Mn3CoNi2As3 (Imm2) by r²SCAN => net magnetic moment 1.23 μB/atom
CsRbSc$_2$Cl$_6$ (P6$_3$/mmc) by r2SCAN+rVV10 => volume 27.0 Å³/atom
CoOF (Pmmn) by r2SCAN+U+rVV10 => largest atomic moment 2.94 μB, magnetisation 0.00 T, lead of parallel spins over the best other order -213.4 meV per magnetic atom
LiSmO$_2$ (C2/m) by r²SCAN => volume 11.9 Å³/atom
BaCdTl (P6$_3$/mmc) by r²SCAN => bulk modulus 28 GPa
Mo5As4 (I4/m) by GGA-PBE => bulk modulus 152 GPa
RaPbO$_3$ (Imma) by r²SCAN => formation energy -1.85 eV/atom
KOsCl$_6$ (F$\bar{4}$3m) by r2SCAN with spin-orbit coupling in second variation => anisotropy constant K in r2SCAN 0.65 MJ/m³, anisotropy energy per magnetic atom in r2SCAN 0.917 meV, orbital moment of the most magnetic atom in r2SCAN -0.055 μB